With MS-PBEl, we obtain for TaNb3Au2 in Amm2 (on the lattice of TaMo3Au2) a density of states within about 0.2 eV of the Fermi energy of 0.530 states/eV per atom.
Calculations on PbSi8C in R3m, #160 with PBEsol yield a density of states within about 0.2 eV of the Fermi energy of 0.208 states/eV per atom.
Calculations on Ta2GeC in P6_3/mmc, #194 with r2SCAN yield a density of states within about 0.2 eV of the Fermi energy of 0.285 states/eV per atom.
Calculations on Ag3Hg2 in C2/m, #12 with HISS yield a density of states within about 0.2 eV of the Fermi energy of 0.220 states/eV per atom.
With r2SCAN+SOC, we obtain for Heusler SnFeCo2 a density of states within about 0.2 eV of the Fermi energy of 0.155 states/eV per atom, a maximum atom-resolved spin moment of 3.161 μ_B and a maximum absolute local orbital moment of 0.049 μ_B.
With MS1, we obtain for half-Heusler NbCoSb in F-43m, #216 a density of states within about 0.2 eV of the Fermi energy of 1.258 states/eV per atom and a ⟨v_F⟩ of 2.539 10⁵ m/s.
Calculations on GdAgO in P4/nmm with PBEsol+SOC yield a density of states within about 0.2 eV of the Fermi energy of 0.153 states/eV per atom, a maximum atom-resolved spin moment of 6.720 μ_B and a maximum absolute local orbital moment of 0.030 μ_B.
Calculations on AlTiSi in Cmcm, #63 (same cell size and shape as TiGaSi) with PBEsol yield a density of states within about 0.2 eV of the Fermi energy of 0.519 states/eV per atom, a direction-averaged Drude plasma frequency of 4.231 eV and a direction-averaged ρλ of 12.99 10⁻¹⁶ Ω m².
Calculations on PbBeSb2 in I-42d, #122 (-1% isotropic strain within the (100) plane) with PBEsol yield a density of states within about 0.2 eV of the Fermi energy of 0.151 states/eV per atom, a strain energy of 1.206 meV/atom and a half-trace of the in-plane stress tensor (compression negative) of -0.681 GPa.
Calculations on NiZrGe in P4/nmm, #129 with PBEsol yield a density of states within about 0.2 eV of the Fermi energy of 0.519 states/eV per atom, a Voigt–Reuss–Hill shear modulus of 84.31 GPa, a polycrystalline Young's modulus (Hill) of 215.0 GPa, a single-crystal elastic constant C11 of 248.1 GPa, a single-crystal elastic constant C12 of 97.85 GPa and a single-crystal elastic constant C13 of 114.4 GPa.
With PBEsol, we obtain for RbTaF3 in Pm-3m (-2.25% biaxial strain in the (001) plane) a density of states within about 0.2 eV of the Fermi energy of 0.994 states/eV per atom and a half-trace of the in-plane stress tensor (compression negative) of -3.321 GPa.
With r2SCAN, we obtain for MoRe2Ti in Fm-3m, #225 a density of states within about 0.2 eV of the Fermi energy of 0.328 states/eV per atom, a ⟨v_F⟩ of 4.337 10⁵ m/s, a direction-averaged Drude plasma frequency of 3.943 eV and a direction-averaged ρλ of 19.16 10⁻¹⁶ Ω m².
Calculations on 1T-zirconium ditelluride (+4.5% strain applied along the [1-100] axis) with MS0 yield a density of states within about 0.2 eV of the Fermi energy of 0.213 states/eV per atom and a ⟨v_F⟩ of 3.718 10⁵ m/s.
Calculations on PbIn in P4/mmm, #123 (same cell size and shape as InSn) with AM05 yield a density of states within about 0.2 eV of the Fermi energy of 0.464 states/eV per atom and a ⟨v_F⟩ of 11.87 10⁵ m/s.
With vdW-DF3-opt1, we obtain for AlZnY2 in Amm2, #38 a density of states within about 0.2 eV of the Fermi energy of 1.061 states/eV per atom, a ⟨v_F⟩ of 2.376 10⁵ m/s and a ΔE relative to Fm-3m of 42.73 meV/atom.
Calculations on SmSb2O4Br in P4/mmm, #123 with HSE06 yield a density of states within about 0.2 eV of the Fermi energy of 0.298 states/eV per atom, a spin polarization near the Fermi level of 97.97 % and a maximum atom-resolved spin moment of 4.971 μ_B.
Calculations on MgRuY2 in P4/mmm, #123 with PBEsol yield a density of states within about 0.2 eV of the Fermi energy of 0.697 states/eV per atom, a ⟨v_F⟩ of 3.386 10⁵ m/s, a Voigt–Reuss–Hill shear modulus of 26.18 GPa, a polycrystalline Young's modulus (Hill) of 68.13 GPa, a single-crystal elastic constant C11 of 137.5 GPa and a single-crystal elastic constant C12 of 30.19 GPa.
Calculations on Ag2RhTi in I4/mmm, #139 (pressure: 4.5 GPa) with HISS yield a density of states within about 0.2 eV of the Fermi energy of 0.323 states/eV per atom and a ⟨v_F⟩ of 5.030 10⁵ m/s.
Calculations on LuGeBi in Cmcm, #63 (same cell size and shape as YGeBi) with PBEsol+U+D3(BJ) yield a density of states within about 0.2 eV of the Fermi energy of 0.359 states/eV per atom.
Calculations on Zn2Ag2LaMg in P-3m1, #164 with AM05 yield a density of states within about 0.2 eV of the Fermi energy of 0.683 states/eV per atom.
Calculations on Sn3InO in Pm-3m (-1% biaxial strain in the (001) plane) with r2SCAN yield a density of states within about 0.2 eV of the Fermi energy of 0.394 states/eV per atom, a strain energy of 1.653 meV/atom and a half-trace of the in-plane stress tensor (compression negative) of -1.164 GPa.
Calculations on ordered Ge0.25Sn0.625Si0.125 in Cmm2, #35 (under biaxial strain of +3% in the (001) plane, other dimensions fixed) with MS2 yield a density of states within about 0.2 eV of the Fermi energy of 0.102 states/eV per atom.
Calculations on SnNi2Zr in P6_3/mmc, #194 (same cell size and shape as ZrNi2Al) with PBEsol yield a density of states within about 0.2 eV of the Fermi energy of 0.686 states/eV per atom.
With WC, we obtain for AlCu2Ca in P6_3/mmc, #194 (same cell size and shape as BaCu2Al) a density of states within about 0.2 eV of the Fermi energy of 0.465 states/eV per atom.
Calculations on WOF3 in Cmcm (+1.6% biaxial strain in the (100) plane) with LDA yield a density of states within about 0.2 eV of the Fermi energy of 0.864 states/eV per atom.
With r2SCAN+SOC, we obtain for Zr3Co in Cmcm (+1.5% shear strain between [010] and [001]) a density of states within about 0.2 eV of the Fermi energy of 1.169 states/eV per atom.
With HSE06, we obtain for Ga2AgGe in P4/mmm, #123 a density of states within about 0.2 eV of the Fermi energy of 0.383 states/eV per atom.
Calculations on Hg4SSe2Te in P4/mmm, #123 (same cell size and shape as Pb4SSe2Te) with PBEsol yield a density of states within about 0.2 eV of the Fermi energy of 0.712 states/eV per atom.
Calculations on AlCo7 in Fm-3m, #225 (-0.75% strain applied along the [001] axis) with PBEsol+SOC yield a density of states within about 0.2 eV of the Fermi energy of 1.393 states/eV per atom, a maximum atom-resolved spin moment of 1.573 μ_B and a maximum absolute local orbital moment of 0.081 μ_B.
Calculations on FeTi4 in I4/m, #87 with AM05 yield a density of states within about 0.2 eV of the Fermi energy of 1.353 states/eV per atom.
Calculations on CuSrBa in I4mm, #107 with PBEsol yield a density of states within about 0.2 eV of the Fermi energy of 1.022 states/eV per atom, a ⟨v_F⟩ of 3.425 10⁵ m/s, a Voigt–Reuss–Hill shear modulus of 11.57 GPa, a polycrystalline Young's modulus (Hill) of 28.90 GPa, a single-crystal elastic constant C11 of 43.01 GPa and a single-crystal elastic constant C12 of 9.15 GPa.
With HSE06, we obtain for InGa3Ba in I4mm, #107 a density of states within about 0.2 eV of the Fermi energy of 0.241 states/eV per atom.